DFT results

Measurements on ZrO2 (phase not stated) find a band gap of 5.8 eV (gate oxide).
Q: What does r²SCAN give for ZrO2 in Pbcn?
A: The calculated band gap is 4.85 eV.